Simulation summary

TiN(100) (bare) versus OH-terminated a-SiO2 at 4.1 per nm², initial uptake of (1-ethyl-1,4-cyclohexadiene)(ethylbenzene)ruthenium after the inhibitor butanal (100 Pa; a layer with a one-molecule gap in each cell wherever it stays), precursor supplied at 10 Pa | transition-state theory on optB88-vdW//r²SCAN+rVV10 (no better than guessing on published processes) (remark: r2SCAN+rVV10 missed its lab check on sticking probabilities; first steps on ideal surfaces, not a film's selectivity; one patch of a glass that a learned potential made; the limits are for a further step that takes 1 s or no time; the reference surface relaxed to a lower form; the slab has a lower form; this approach missed its lab check on selectivity; uptake on SiO2 is rough; uptake on TiN(100) is rough) | lower bound on log₁₀(r_TiN(100)/r_SiO2) at 250 °C: -24.0 | lower bound on log₁₀(r_TiN(100)/r_SiO2) at 350 °C: -20.9 | upper limit of the base-10 logarithm of the uptake rate on TiN(100) relative to SiO2 at 250 °C: -19.4 | upper limit of the base-10 logarithm of the uptake rate on TiN(100) relative to SiO2 at 350 °C: -15.1